{"compound": "orthorhombic AgBa₂CuGe₆", "space_group": "Amm2", "method": "MS2", "remark": "doubtful: it includes the strain energy of another functional's geometry", "ΔH_mix relative to BaCuGe₃ (I4mm) and BaAgGe₃ (I4mm) [meV atom⁻¹]": -2.837}